Simulation summary

* orthorhombic SrCaPd₂Ag₂ (Imm2, #44): DFT (r2SCAN) B0 76 GPa
* HfAu4Ga (Cmmm): DFT-PBEsol B0 158 GPa
* monoclinic Hg₂AlGa₃Se₄ (Cm, #8): DFT (r2SCAN) B0 20 GPa
* tetragonal CdIn₂SiAs₄ (I4̄2m, #121): hybrid DFT (HSE06) B0 60 GPa
* Ag2Cu3 (I4/mmm): EAM (force field) B0 119 GPa
* Mo3Co2NiSi3 (P3m1): PET-OMat-S (machine-learned potential) B0 179 GPa
* tetragonal Zr₃In₂Ga (P4/mmm, #123): DFT-PBEsol B0 108 GPa
* hexagonal ordered Ta₀.₅Nb₀.₅Pd₃ (P6̄m2, #187): DFT-PBEsol B0 231 GPa
* orthorhombic K₂Au₂ZrTe₄ (C222, #21): DFT (r2SCAN) B0 25 GPa
* monoclinic Nb₅VCr₂ (C2, #5): DFT-PBEsol B0 197 GPa
* tetragonal Zr₂CoNiBi₂ (P4̄m2, #115): MACE-MPA-0 (machine-learned potential) B0 132 GPa
* AgZn2GaS4 (I-42m): PET-MAD-S 1.6 (machine-learned potential) B0 69 GPa
* monoclinic TiSi₄C₅ (Cm, #8): DFT-PBEsol B0 208 GPa
* monoclinic MgLa₂Y (C2/m, #12): DFT-PBEsol (remark: doubtful: it relaxed to a cell whose proportions differ from the given one's by over 8%) B0 34 GPa
* orthorhombic Ti₆CrIr₅ (Cmmm, #65): PET-OMat-S (machine-learned potential) B0 210 GPa
* monoclinic Co₂Pt₂Ni₇ (C2/m, #12): EAM (force field) B0 192 GPa